Calculated properties

formula  symmetry  case  method  result
Ag4Co3ReTe16  P-1  -  r²SCAN+rVV10  shear modulus G 35 GPa; elastic modulus 88 GPa
rhombohedral Na6Li2MnO6  No. 148  -  DFT (r2SCAN)  largest atomic magnetic moment 2.74 Bohr magnetons; net magnetization 0.21 T; energy of the lowest non-ferromagnetic order relative to the ferromagnetic state 1 meV per magnetic atom
hexagonal LiV26N27  No. 187  -  DFT (r2SCAN)  computed electronic band gap 0.00 eV
cubic Ti3WC4  No. 221  -  RPA on RPBE's orbitals, for r²SCAN's lowest face  surface energy in the random phase approximation 1.87 J/m2
Ta4SiB5  Cmcm  -  DFT (r2SCAN)  mean atomic volume 10.7 Å³ per atom
orthorhombic Y7CdGa16  No. 38  -  DFT (r2SCAN)  formation energy per atom -0.64 eV atom⁻¹
Re2Al  I4/mmm  -  DFT (r2SCAN)  theoretical density 15.57 g/cm3; formation energy with respect to competing phases -67 meV/atom; cohesive energy 6.53 eV atom⁻¹; total density of states (TDOS) at E_F 0.46 per eV per atom
tetragonal BaSnAs2  No. 140  -  r²SCAN+rVV10  shear modulus G 29 GPa; elastic modulus 72 GPa
LiMg2InTe4  Pmn21  (210) surface  r²SCAN+rVV10  surface energy per unit area 0.42 J/m2
antiperovskite Sr3PbO  -  -  DFT (r2SCAN)  theoretical density 5.85 g/cm3; formation energy with respect to competing phases -46 meV/atom; cohesive energy 3.87 eV atom⁻¹
monoclinic YSb3Se6  No. 11  -  r²SCAN+rVV10  formation energy per atom -0.75 eV atom⁻¹
monoclinic CaSi4O9  No. 14  -  hybrid DFT (HSE06)  computed smallest valence-to-conduction band separation at the same k-point 6.62 eV
monoclinic Nd7Sc8ThO24  No. 6  (110)-oriented surface  DFT (r2SCAN)  surface energy per unit area 1.21 J/m2
Zn2GaSbN4  Pmn21  (010) surface  DFT (r2SCAN)  surface energy per unit area 1.10 J/m2
Ni4TlPb4Bi8  Pm  (001) surface, no spin  DFT (r2SCAN)  surface energy per unit area 0.12 J/m2
tetragonal NaInTe2  No. 140  (110)-oriented surface  r²SCAN+rVV10  surface energy per unit area 0.26 J/m2